DFT results

r2SCAN on HSE06 geometries predicts that B-site Ti in c-BN (charge 0, spin 1/2, about D2d symmetry, nucleus: B with 4 N at 1.52 to 1.58 Å, 2.62 Å from the atom with the most spin, mean of 8 alike) (remark: in a test radical the isotropic part was over 25% off the all-electron value) has a ¹¹B isotropic HFCC of 13.6 MHz and an A$_{dip}$(¹¹B) (A∥ = A$_{iso}$ + 2A_dip) of 1.36 MHz.

r2SCAN+rVV10 gives a loss peak (mostly the O-H stretch of weakly hydrogen-bonded OH bonded to Si; the lower in wavenumber of 2 such) in the infrared difference spectrum (after less before, reacting groups only, field normal to the surface, 20 cm-1 line width) of the step O-H* + Hf(MeCp)2Me(OMe) → O-Hf(MeCp)2(OMe)* + CH4 on α-cristobalite SiO2(101) with 4.9 single silanols per nm² (1.6 nm² cell) (remark: such values missed their lab check in r2SCAN+rVV10; the product may have lower forms) a harmonic vibrational wavenumber ν̃ of 3697 1/cm.